Calculated properties

Crystal  Case  Theory  Remark  Segregation energy from a substitutional site in bulk Rh (negative if bound) [eV]
Mg solute at the Σ5(310)[001] STGB in fcc Rh  solute on the Rh site 2.3 Å away from the interface plane, boundary area of 0.91 nm² per solute atom  r²SCAN  this method missed its lab check  -0.08